Calculated properties

Calculations on interstitial iodine (Iᵢ) in tetragonal AlTiN₂ [I4₁/amd] (another low site, I takes a site of N and pushes that atom out, I next to 3 Al and 3 Ti and 11 N, host N displaced off the lattice sites, 0.10 Å from the nearest ideal N site) with r2SCAN yield a lowest of the three local vibrational mode energies of I (host atoms fixed) of 26 meV, an I vibrational energy ħω (middle of three modes, frozen host lattice) of 30 meV and a vibrational quantum hν of I in a rigid host (stiffest of three modes) of 34 meV.